Calculated properties

r²SCAN run on tetragonal MnFeS2 (I-42d) finished: crystallographic density D_x = 3.62 g/cm^3, atomization energy per atom = 4.26 eV atom⁻¹
r²SCAN run on BeB2O4 (Cc), no spin finished: bulk modulus B = 238 GPa
r²SCAN+U+rVV10 run on orthorhombic MnTaF8 (Cmmm) (remark: the magnetic order is undecided) finished: net spin moment = 0.00 μB per atom
r²SCAN run on tetragonal Th(CN2)2 (P4/mcc) finished: crystallographic density D_x = 4.21 g/cm^3, energy relative to competing phases = 133 meV/atom, atomization energy per atom = 6.36 eV atom⁻¹
r²SCAN run on WMn5B4 (P41212) finished: calculated band-gap energy = 0.00 eV
r²SCAN+U run on triclinic iron sesquioxide (Fe2O3) (P1) finished: crystallographic density D_x = 4.82 g/cm^3, energy relative to competing phases = 102 meV/atom; vs expt.: Fe2O3 (haematite (α), R-3c): density = 5.3 g/cm³
r²SCAN run on tetragonal CoNiH2 (P4/mmm) finished: shear elastic modulus = 78 GPa, E-modulus = 205 GPa
BEEF-vdW against the same mixture run on orthorhombic MnSiB (Pnma), compare: mixture finished: reaction energy for formation from competing phases with the BEEF-vdW functional = 49 meV/atom